Calculated properties

Within r2SCAN+rVV10//rev-vdW-DF2, AlCl adlayer on the W(110) surface (1.14 nm² cell) (remark: not checked against measurements; lies above a mixture of thinner and denser layers in rev-vdW-DF2) is found to have a mean adsorption energy (per adsorbate, negative for favorable adsorption) at a surface density of 3.5 nm⁻² of -3.56 eV, a mean adsorption energy (per adsorbate, negative for favorable adsorption) at a surface density of 5.3 nm⁻² of -3.60 eV and a mean adsorption energy (per adsorbate, negative for favorable adsorption) at a surface density of 11.4 nm⁻² of -3.33 eV.

polar orthorhombic (Pca21) ZrO2 with Ce on 12.5% of the cation sites ((111) film at -2% biaxial strain, one quasi-random Zr28Ce4O64 cell, single domain, axis 1 the long one and 3 along the polarization as counted from fluorite) was studied in PBEsol (remark: not checked against measurements), where its stiffness matrix element C11 equals 373 GPa, its stiffness matrix element C22 equals 382 GPa, its stiffness matrix element C33 equals 371 GPa, its stiffness matrix element C23 equals 142 GPa, its stiffness matrix element C13 equals 141 GPa and its stiffness matrix element C12 equals 164 GPa.

Within HSE06, a tungsten interstitial defect (Wᵢ) in monoclinic hafnium(IV) oxide (charge -3, spin 1/2, about C1 symmetry, nucleus: O with 3 Hf at 2.05 to 2.09 Å, 3.0 Å from the atom with the most spin) (remark: this charge is never the stable one) is found to have a principal component of A(¹⁷O) with the smallest absolute value of -31.7 MHz, a principal component of A(¹⁷O) with the second-largest magnitude of -31.8 MHz, a ¹⁷O HFC principal value Aii (greatest in magnitude) of -56.1 MHz and a core spin-polarisation contribution to A_iso(¹⁷O) of 6.21 MHz.

A technetium interstitial defect (Tcᵢ) in elemental silicon (net spin 1 μB at charge 0 and 2 μB at charge -1) was studied in DD-r2SCAN (remark: such values missed their lab check), where its Eem for electron capture at q = 0 (vertical, if radiative) equals 0.25 eV, its vertical defect-to-conduction-band transition energy, initial charge -1 equals 0.29 eV, its classical (Franck-Condon) emission energy for radiative hole capture at charge -1 equals 0.86 eV and its E_abs for hole photoemission to the valence band from q = 0 (vertical) equals 0.89 eV.

The reaction H* + H* → H2(g) (recombinative desorption) with one atom from each of two neighbouring top atoms that aren't dimerised (GeH-H and GeH-H) on H-covered Ge(001)-2×1 (2.56 nm² cell) was studied in transition-state theory on HSE06-D3(BJ)//r2SCAN+rVV10 (remark: r2SCAN+rVV10 missed its lab check on barriers; a lower path may exist), where its common logarithm of the reaction rate constant over the barrier (s⁻¹) at T = 300 °C equals -2.8, its common logarithm of the reaction rate constant over the barrier (s⁻¹) at T = 400 °C equals -0.1 and its common logarithm of the reaction rate constant over the barrier (s⁻¹) at T = 500 °C equals 2.0.

(Mg, O)-codoped Al₀.₆₇Sc₀.₃₃N in the layered hexagonal structure (buckling fixed at zero, 8.33% cation and 8.33% anion substitution, respectively) (stress-free, one quasi-random Al28Sc16Mg4N44O4 cell) was studied in r²SCAN (remark: not checked against measurements), where its lattice parameter a equals 3.446 angstrom and its unit-cell parameter c equals 4.315 angstrom.

Within ωB97X-D3(BJ), gaseous WOBr2⁻ (doublet, anion of: dibromooxotungsten) is found to have a zero-point energy correction of 0.117 eV.

a free-standing (101)-oriented anatase TiO₂ film (I41/amd, 4 cation layers thick) (2×1 cell, with 2 H2O taken up on each face per 39 Å² cell) was studied in PBEsol on r2SCAN+rVV10 geometries (remark: the same calculation in r2SCAN+rVV10 missed its lab check), where its surface energy γ (mean of both faces, relative to the crystal and free H2O at 0 K) equals -0.08 J/m² and its [E(slab + n H₂O) − E(bare slab) − n E(H₂O)]/n equals -0.799 eV.